Simulation summary

Ni₃O₄ (#227) by PBE+U → mean density of states in a window of roughly ±0.4 eV centred on E_F 0.552 states/eV per atom
ordered Sn₀.₂₅Si₀.₇₅O₂ (#143), biaxially strained by +1.5% in the (0001) plane by rigid-ion Morse (force field) → atomic volume 18.9 Å³ per atom
Na₄O₉P₂Ti (#67), +1% strain applied along the [001] axis by PBE → calculated E_gap 2.79 eV
rhombohedral elemental antimony (#166), biaxially strained by +1% in the (0001) plane by PBE+D3 (remark: doubtful) → mean density of states in a window of roughly ±0.2 eV centred on E_F 0.064 states/eV per atom
NaCl-type silver monochloride, biaxially strained by +1% in the (001) plane by LDA → calculated density 6.132 g/cm3, average nearest-neighbor distance ⟨d_NN⟩ 2.650 angstrom, shortest center-to-vertex distance in the Ag coordination polyhedron 2.650 angstrom, first-shell Ag bond distance (max.) 2.706 angstrom, lattice strain Δd/d_0 of the (001) planes -1.095 %; vs experiment: unstrained AgCl (chlorargyrite, Fm-3m): density 5.55 g/cm³
AsGa₆P₅ (#21) by PBEsol → atomic volume 20.5 Å³ per atom
AsCd₂RbSe (#119) by PET-OMAD-S (machine-learned potential) → formation energy per atom -0.40 eV/atom
TaW₂ (#69), +1.5% biaxial (001) strain at constant perpendicular cell length by LDA → mean density of states in a window of roughly ±0.2 eV centred on E_F 0.447 states/eV per atom, average band velocity magnitude at E_F 7.848 10⁵ m/s, strain energy 14.20 meV atom⁻¹, mean in-plane normal stress in the tension-positive convention 9.236 GPa
Nb₂ReV (#10), +2% strain applied along the [010] axis by PBEsol → first-shell Re bond distance (max.) 2.747 angstrom, average lateral strain -0.696 %
AsLaP₂ (#12) by r2SCAN → mean density of states in a window of roughly ±0.2 eV centred on E_F 0.407 states/eV per atom
Fe₅Ge₂MnSn₂ (#8), +2% strain applied along the [100] axis by PBE+rVV10L → mean density of states in a window of roughly ±0.2 eV centred on E_F 0.550 states/eV per atom, electron spin polarization in an energy window around E_F -3.26 %, highest spin magnetic moment among all atomic sites 2.175 Bohr magnetons
Cu₂LiNaSe₂ (#99), -1.5% strain applied along the [001] axis by MACE-MPA-0 (machine-learned potential) (remark: without LO-TO splitting) → ω_max(Γ) 200 cm⁻¹